First-principles data

According to our DFT code (PBE), Rh/Ir(111) under −0.3% strain at 110 °C and 100 Pa (remark: counted from water less hydrogen) has an energy of O* of 0.70 eV.
At the r2SCAN+rVV10 level, the point defect V_Ge^0 in Li2CdGeSe4 in I-4 (Ge-rich) shows an E_form of 3.65 eV.
At the Quantum ESPRESSO (PBE, equivalent core) level, Br–Si–Si–OH dimers at +1.5% strain shows a core-level shift (CLS) of O 1s of -0.19 eV and a Si(2p) core-electron binding energy shift at the left atom of 0.49 eV.
According to HSE06, with the vacuum from r2SCAN+rVV10, a CuAlSiTe4(100) slab in I-4 has a HSE06 ionisation potential (IP) of 6.14 eV and an EA (HSE06) of 4.68 eV.
According to DFT (PBE), CsPt2Ge2 in Fmmm has an energy above the convex hull of competing phases of -68 meV atom⁻¹.
At the DFT (PBEsol) level, Pb3ZnTiGe4O14 in C2 shows a computed direct gap E_g^dir of 2.71 eV.
At the DFT (PBE) level, the (0001) surface of NbS2 in R3m shows a surface energy of 0.01 J/m².
According to HSE06, with the vacuum from r2SCAN+rVV10, the (100) surface of Tl2Cu2GeS4 in P2/c has a HSE06 ionisation potential (IP) of 4.19 eV and an E_vac − E_CBM (HSE06, most stable face) of 2.78 eV.
At the HSE06 hybrid DFT level, Be2TeSe in P-4m2 shows a computed direct gap E_g^dir of 2.60 eV.
At the r2SCAN+rVV10 level, Sr3SnSe4 in I-43m shows a hydrogenic acceptor binding energy of 29.42 meV, an effective Bohr radius of a hydrogenic acceptor of 9.6 angstrom and a static dielectric constant for point-charge screening of 27.0.
At the HSE (33% exact exchange) defect energies in mass action level, CuI-based alloy (CuBr fraction: 20%, dopant: Li, doping level: 10^16/cm³, growth temp.: 270 °C, anion share: 1) shows a base-10 logarithm of the hole concentration per cm³ of 20.60 and a log₁₀ of the concentration of compensating charges in cm⁻³ of 12.02.
According to r2SCAN+rVV10, a TlYO2(NO3)2(010) slab in P2/c has a semilocal ionization energy of 8.46 eV and an electron affinity E_ea calculated with a semilocal XC functional of 6.49 eV.